{"compound": "vacant O site with 2 additional H near the a-HfO2/a-SiO2 interface (model #2)", "system": "1.0 Å into the amorphous HfO2 from interface 1", "method": "TASK", "remark": "one site in one model; shallow levels aren't counted; the passivant doesn't stay bonded at the defect; a nearby site is lower; a lower state of another sort isn't counted", "stable charge state at the VBM of amorphous HfO2 [e]": 4, "q at E_F = E_CBM of amorphous HfO2 [e]": 0.00}
{"compound": "oxygen interstitial close to the amorphous HfO2/amorphous Al2O3 interface", "system": "1.8 Å into the amorphous HfO2 from interface 1, bonded to 2 Al + 1 O at charge +2, bonded to 4 Al at charge -2", "method": "HISS", "remark": "one site in one model; shallow levels aren't counted; the defect moves or rebonds away from this site; its depth differs with its charge", "stable charge state at the VBM of amorphous HfO2 [e]": 2, "q at E_F = E_CBM of amorphous HfO2 [e]": -2}